crystal & symmetry & method & total magnetic moment per atom [Bohr magnetons per atom] \\
\hline
Mg$_2$ZnBN$_3$ & P$\bar{6}$m2 & r²SCAN+rVV10 & 0.00 \\
LiPdBeAl & F$\bar{4}$3m & DFT (PBE) & 0.00 \\
LuCo$_3$B$_2$ & P6/mmm & r²SCAN+rVV10 & 0.05 \\
Ca2ZnAl3 & R-3m & DFT (PBEsol) & 0.00 \\